Calculated properties

When RuO4 adsorbed on methylated amorphous SiO₂ with 2.8 × 10¹⁴ Si-CH₃/cm² and 1.4 × 10¹⁴ OH/cm² (SiOCH model) (1.45 nm² supercell, gas pressure 10 Pa) is calculated with transition-state theory on r2SCAN+rVV10 (remark: not checked against measurements; a lower, reacted state exists; one patch of a glass that a learned potential made; the slab may have a lower form), the log10(equilibrium coverage) of the molecularly adsorbed species at 250 °C, as a fraction of sites and with reactions neglected is -6.4.